Simulation summary

| Crystal | Symmetry | Method | Remark | net magnetic moment μ [μ_B/atom] |
|---|---|---|---|---|
| CrMn₂Pt | Fm3̄m | DFT (r2SCAN) | doubtful | 3.05 |